Crystal	Space group	System	Theory	Remark	Result
Al₄AgMgBa₂	C2/m	+1.6% [010] uniaxial strain	PBEsol	-	mean density of states in a window of roughly ±0.2 eV centred on EF 0.723 states/eV per atom; uniaxial stress σ (positive in tension) 0.994 GPa
PbGe₉	I4̄m2	biaxially strained by +1% in the (100) plane	LDA	-	mean density of states in a window of roughly ±0.2 eV centred on EF 0.096 states/eV per atom
Cu2Bi	P63/mmc	-	rVV10	-	mean density of states in a window of roughly ±0.2 eV centred on EF 0.391 states/eV per atom
ZnSr₂Ba₂	I4/mmm	+1.5% [100] uniaxial strain	LDA	-	mean density of states in a window of roughly ±0.2 eV centred on EF 1.228 states/eV per atom
AlWTiC	P3̄m1	same cell size and shape as TiCrAlC	r²SCAN	-	mean density of states in a window of roughly ±0.2 eV centred on EF 0.289 states/eV per atom
Co₂Mn	Fd3̄m	same cell size and shape as TiCo₂	PBEsol	-	mean density of states in a window of roughly ±0.2 eV centred on EF 1.106 states/eV per atom; spin polarization near EF -57.28 %; shear modulus (VRH average) 67.51 GPa; Young's modulus (Voigt–Reuss–Hill average) 179.8 GPa; elastic stiffness c11 234.7 GPa; elastic stiffness c12 149.3 GPa
Nb₂SiC	P6₃/mmc	biaxially strained by +1% in the (0001) plane	revTPSS	-	mean density of states in a window of roughly ±0.2 eV centred on EF 0.338 states/eV per atom
AgInSn	R3m	-	PBEsol	doubtful: it relaxed to a cell whose proportions differ from the given one's by over 8%	mean density of states in a window of roughly ±0.2 eV centred on EF 0.428 states/eV per atom; average Fermi velocity 10.42 10⁵ m/s
CuZn₇	Fmmm	biaxially strained by -4.5% in the (010) plane	LDA	doubtful: the k-mesh, or the interpolation on it, may be too coarse	mean density of states in a window of roughly ±0.2 eV centred on EF 0.273 states/eV per atom
Nb₂Se	P4/nmm	biaxially strained by +1% in the (001) plane	rVV10	-	mean density of states in a window of roughly ±0.2 eV centred on EF 0.662 states/eV per atom; energy relative to the unstrained structure 3.562 meV atom⁻¹; half-trace of the in-plane stress tensor (compression negative) 2.933 GPa
Co3Cu3Sn2	Pmmm	-	PBEsol	-	mean density of states in a window of roughly ±0.2 eV centred on EF 0.964 states/eV per atom; spin polarization near EF -43.85 %; shear modulus (VRH average) 57.65 GPa; Young's modulus (Voigt–Reuss–Hill average) 155.2 GPa; maximum local spin moment 0.804 Bohr magnetons; νH 0.346
TaV₂C₂	C2/c	same cell size and shape as Zr₂TaC₂	BEEF-vdW	-	mean density of states in a window of roughly ±0.2 eV centred on EF 0.685 states/eV per atom; spin polarization near EF 20.57 %; maximum local spin moment 1.068 Bohr magnetons
Nb2CSe2	R-3m	started as R-3m	LDA	-	mean density of states in a window of roughly ±0.2 eV centred on EF 0.230 states/eV per atom
Mo₃W₅	P4/mmm	-	HSEsol	doubtful	mean density of states in a window of roughly ±0.2 eV centred on EF 0.377 states/eV per atom
Mg₅Ti₄Sc	P4/mmm	-	PBEsol	doubtful	mean density of states in a window of roughly ±0.2 eV centred on EF 1.111 states/eV per atom; maximum local spin moment 0.615 Bohr magnetons
Ti	P6/mmm	+1.2% shear strain between [11-20] and [1-100]	r²SCAN	-	mean density of states in a window of roughly ±0.2 eV centred on EF 0.843 states/eV per atom; average Fermi velocity 2.160 10⁵ m/s; energy relative to the unstrained structure 0.504 meV atom⁻¹; tangential stress 0.781 GPa
Cd₂ZrSb	I4̄m2	same cell size and shape as ZrZn₂Sb	HSEsol	-	mean density of states in a window of roughly ±0.2 eV centred on EF 0.280 states/eV per atom; average Fermi velocity 6.304 10⁵ m/s
Co₂Pt₃Mo₃	Pmm2	same cell size and shape as Mo₃Ru₃Co₂	r²SCAN	-	mean density of states in a window of roughly ±0.2 eV centred on EF 0.750 states/eV per atom; spin polarization near EF -14.20 %; maximum local spin moment 1.704 Bohr magnetons
AlRhCo	F4̄3m	same cell size and shape as CoCuAl	SOGGA	-	mean density of states in a window of roughly ±0.2 eV centred on EF 0.757 states/eV per atom; average Fermi velocity 3.442 10⁵ m/s; spin polarization near EF -57.32 %; maximum local spin moment 1.569 Bohr magnetons
InNb₂	I4/mmm	-	HISS	-	mean density of states in a window of roughly ±0.2 eV centred on EF 0.463 states/eV per atom; average Fermi velocity 5.438 10⁵ m/s
Bi₂NiFeZr₄	Pm	-	LDA	-	mean density of states in a window of roughly ±0.2 eV centred on EF 0.821 states/eV per atom
discandium carbide (Sc₂C)	P3̄m1	biaxially strained by -0.75% in the (0001) plane	r2SCAN+rVV10	-	mean density of states in a window of roughly ±0.2 eV centred on EF 0.736 states/eV per atom; average Fermi velocity 2.228 10⁵ m/s; energy relative to the unstrained structure 1.679 meV atom⁻¹; half-trace of the in-plane stress tensor (compression negative) -1.994 GPa
GaCuPd₂	P4/mmm	biaxially strained by +0.8% in the (001) plane	r²SCAN	-	mean density of states in a window of roughly ±0.2 eV centred on EF 0.189 states/eV per atom; average Fermi velocity 6.518 10⁵ m/s; energy relative to the unstrained structure 0.867 meV atom⁻¹; half-trace of the in-plane stress tensor (compression negative) 1.318 GPa
mercury telluride (HgTe)	P6₃/mmc	pressurized to 4 GPa	revTPSS	doubtful	mean density of states in a window of roughly ±0.2 eV centred on EF 0.372 states/eV per atom
ZrHfS₃Te	P3m1	-	LDA	-	mean density of states in a window of roughly ±0.2 eV centred on EF 0.237 states/eV per atom
W3Co2Al3	P-62m	+2.4% biaxial strain in the (11-20) plane	LDA	-	mean density of states in a window of roughly ±0.2 eV centred on EF 0.691 states/eV per atom; energy relative to the unstrained structure 15.34 meV atom⁻¹; half-trace of the in-plane stress tensor (compression negative) 7.484 GPa
Al₂PdPt₃Y₂	P3m1	-1.5% [0001] uniaxial strain	HSE12s	-	mean density of states in a window of roughly ±0.2 eV centred on EF 0.467 states/eV per atom
HfNbSTe₃	P3m1	-	HSE06	-	mean density of states in a window of roughly ±0.2 eV centred on EF 0.547 states/eV per atom
Sc2CuO4	I4/mmm	-	optB88-vdW	-	mean density of states in a window of roughly ±0.2 eV centred on EF 0.089 states/eV per atom
TaTiSTe₃	P3m1	-	HSE06+D3(BJ)	-	mean density of states in a window of roughly ±0.2 eV centred on EF 0.483 states/eV per atom
YZrFeGe2	C2/m	-	r²SCAN	-	mean density of states in a window of roughly ±0.2 eV centred on EF 0.629 states/eV per atom
Rh₃Hf₂	I4/mmm	-	LDA	-	mean density of states in a window of roughly ±0.2 eV centred on EF 0.596 states/eV per atom